{"compound": "Ti₆ZnSb₂", "space_group": "P6̄2m", "method": "PET-OMAD-S (machine-learned potential)", "stiffness matrix element C44 [GPa]": 71.46, "VRH Poisson's ratio": 0.291, "speed of sound (longitudinal, polycrystalline) [km s⁻¹]": 5.518, "S-wave velocity of the polycrystalline material [km s⁻¹]": 2.995, "Debye characteristic temperature from elastic data [K]": 383.5}
{"compound": "Ba₃In₂O₆", "space_group": "I4/mmm", "method": "DSH", "calculated Eg (direct) [eV]": 4.074}
{"compound": "Ba₂AgAs", "space_group": "R3m", "method": "PBEsol", "hole eff. mass (directional harmonic avg.) [m₀]": 0.890, "Hill shear modulus [GPa]": 11.12, "VRH-averaged elastic modulus E [GPa]": 28.69, "stiffness matrix element C11 [GPa]": 38.23, "stiffness matrix element C12 [GPa]": 18.45}
{"compound": "Al₅Bi₂AsSb₂", "space_group": "R3m", "method": "PBEsol", "volume [Å^3/atom]": 28.9}